Calculated properties

oxygen at an interstitial site near the junction of orthorhombic-phase Hf0.5Zr0.5O2(100) and amorphous Al2O3, 4.4 Å into the amorphous Al2O3 from interface 1, bonded to 3 Al at charge 0, bonded to 3 Al at charge -2 | r2SCAN (remark: one site in one model; a metastable level in HSE06; not converged with the cell's size; a charge may be bound only by the small cell; its depth differs with its charge; the same calculation in HSE06 missed its lab check) | Et − EV (-1/-2, o-Hf0.5Zr0.5O2) 1.54 eV
V_O–2H complex near the o-Hf0.5Zr0.5O2(100)/a-SiO2 interface, 5.7 Å into the amorphous SiO2 from interface 1 | TASK (remark: one site in one model; includes a wider rearrangement of the stack; the same calculation in HSE06 missed its lab check) | Et − EV (+2/0, o-Hf0.5Zr0.5O2) 2.78 eV